According to r²SCAN+rVV10, triclinic C18H26N6O10 [P-1] has a computed band gap of 3.68 eV.